Compound	Space group	Case	Method	Remark	Highest Γ-point phonon frequency [cm⁻¹]
KTlPb2Cl6	R3	+2% biaxial strain in the (10-10) plane	r2SCAN meta-GGA	without LO-TO splitting	233
CsK2F3	P-3m1	-	r2SCAN meta-GGA	without LO-TO splitting	277
CdK2O2	I4/mmm	-	GGA-PBEsol	without LO-TO splitting	631
Zr2S	P6_3/mmc	uniaxial ε_[0001] = +1.5%, ε_⊥ = 0	GFN1-xTB (tight binding)	without LO-TO splitting	145
GaPd2MgSr	I-4m2	-	PET-OMAD-S (machine-learned potential)	without LO-TO splitting	270
BiAsTe3	Cm	-	DFT-LDA	without LO-TO splitting	184
PbK2Cl6	P-3m1	-	HISS+SOC	without LO-TO splitting	301
InB4P5	R3m	-	PET-OMat-S (machine-learned potential)	without LO-TO splitting	781